Simulation summary

Calculations on CrOF [Pmmn, no. 59] (scheme: MBD-FI, parts: layers) with HSE06+MBD-FI (on r2SCAN+U+rVV10's structures) yield an interlayer binding energy (HSE06+MBD-FI) of 21.76 meV Å⁻².